Ta2Mo4BC3 (Amm2); rev-vdW-DF2 (remark: doubtful: it includes the strain energy of another functional's geometry); mixing enthalpy with respect to P4/mbm TaMo$_{2}$B$_{2}$ and P4/mbm TaMo$_{2}$C$_{2}$ 23.74 meV atom⁻¹